With r²SCAN, we obtain for Pd$_{8}$NiV$_{2}$ [C2/m, monoclinic] a DOS at the Fermi level of 0.67 per eV per atom.
With r²SCAN, we obtain for In$_{3}$Sr$_{4}$Ge [Pmm2, orthorhombic] a DOS at the Fermi level of 0.27 per eV per atom.
Calculations on Al$_{4}$Sc$_{5}$Y [P4/mmm, tetragonal] with r²SCAN yield a DOS at the Fermi level of 0.61 per eV per atom.
Calculations on Au$_{2}$TlNaTe$_{2}$ [P$\bar{3}$m1, trigonal] with r2SCAN+rVV10 yield a DOS at the Fermi level of 0.032 per eV per atom.
Calculations on Ti6IrGa3 [P21/m] with r²SCAN yield a DOS at the Fermi level of 0.53 per eV per atom.
With r²SCAN, we obtain for Cr$_{2}$W$_{6}$V$_{3}$ [C2/m, monoclinic] a DOS at the Fermi level of 0.43 per eV per atom.
Calculations on DyPd2Si [Pnma] with r²SCAN yield a DOS at the Fermi level of 0.34 per eV per atom.
With r²SCAN, we obtain for Ga$_{2}$Pd$_{5}$Y [I4/mmm, tetragonal] a DOS at the Fermi level of 0.24 per eV per atom.
Calculations on Ti4CuN2 [Cmcm] with r²SCAN yield a DOS at the Fermi level of 0.49 per eV per atom.
With r²SCAN, we obtain for Ti3NbC4 [Cmmm] a DOS at the Fermi level of 0.23 per eV per atom.
Calculations on Au$_{8}$Ag$_{4}$Si [Pmm2, orthorhombic] with r²SCAN yield a DOS at the Fermi level of 0.27 per eV per atom.
Calculations on La5RhAg2 [Pnma] with r²SCAN yield a DOS at the Fermi level of 1.06 per eV per atom.
With r²SCAN, we obtain for AlZn$_{3}$Ag$_{4}$Sr$_{2}$ [P$\bar{4}$m2, tetragonal] a DOS at the Fermi level of 0.43 per eV per atom.
Calculations on MgCa$_{4}$Sr$_{3}$ [P4/mmm, tetragonal] with r²SCAN yield a DOS at the Fermi level of 1.13 per eV per atom.
With r²SCAN, we obtain for Ag$_{2}$Mg$_{5}$La [Immm, orthorhombic] a DOS at the Fermi level of 0.56 per eV per atom.
With r²SCAN, we obtain for In$_{4}$ZnPd$_{5}$ [P4/mmm, tetragonal] a DOS at the Fermi level of 0.33 per eV per atom.